Computed values

- a Ga dangling bond (backed by two As and one O) near the interface of Al2O3 on Ga-terminated GaAs(001), 0.8 Å into the GaAs from interface 1, the upper cation-terminated (001) face of GaAs against Al2O3, total charge 0, reaction: among the atoms of Ga-H + HF, a step that breaks Ga-H, Al-O, Al-O, O-Al and F-H and forms Ga-O, O-Al, O-Al, Al-F, Al-F, Al-O, Al-O and H-H: HSE06 (remark: one path at one site in one model; the products have a lower arrangement; not checked against measurements) energy of the final state with respect to the neutral passivated site alone and a free HF molecule -0.28 eV